{"formula": "Ca2Pd3ZnGa4", "sg": "P-4m2", "xc": "r²SCAN", "bulk modulus B_0 [GPa]": 87}
{"formula": "Sc3Ti5N8", "sg": "R-3m", "xc": "r²SCAN", "bulk modulus B_0 [GPa]": 264}
{"formula": "TmCoSi", "sg": "Pnma", "xc": "r²SCAN", "bulk modulus B_0 [GPa]": 113}
{"formula": "ScCoRu2C", "sg": "P4/mmm", "xc": "r²SCAN", "bulk modulus B_0 [GPa]": 223}
{"formula": "AgAl6", "sg": "R-3m", "xc": "r²SCAN", "bulk modulus B_0 [GPa]": 96}
{"formula": "Sr3PtCu", "sg": "P21/m", "xc": "r²SCAN", "bulk modulus B_0 [GPa]": 26}
{"formula": "Cu4MnSi2S7", "sg": "C2", "xc": "r²SCAN", "bulk modulus B_0 [GPa]": 85}
{"formula": "La2C2S", "sg": "C2/c", "xc": "r²SCAN", "bulk modulus B_0 [GPa]": 81}
{"formula": "Hf(HPO4)2·H2O", "sg": "P21/c", "xc": "r²SCAN+rVV10", "bulk modulus B_0 [GPa]": 24}
{"formula": "SrPdV2O8", "sg": "P-3m1", "xc": "r²SCAN", "bulk modulus B_0 [GPa]": 82}
{"formula": "Ca2RhZn", "sg": "Amm2", "xc": "r²SCAN", "bulk modulus B_0 [GPa]": 44}
{"formula": "Sr2LaMg9", "sg": "R-3m", "xc": "r²SCAN", "bulk modulus B_0 [GPa]": 32}